Computed values

At the r2SCAN+rVV10 level, a free-standing (101) slab of tetragonal (P42/nmc) ZrO2 with 5 cation layers (Miller indices refer to a 3.6 × 3.6 × 5.2 Å cell, 2×1 supercell, clean surfaces) (remark: not checked against measurements) shows a surface excess stress parallel to the cell edge of length 14.38 Å (positive values indicate tension) of 5.28 N/m, a tension-positive surface stress at right angles to the cell's 14.38 Å side of 4.50 N/m and a magnitude of the surface shear stress along the 14.38 Å cell edge of 0.03 N/m.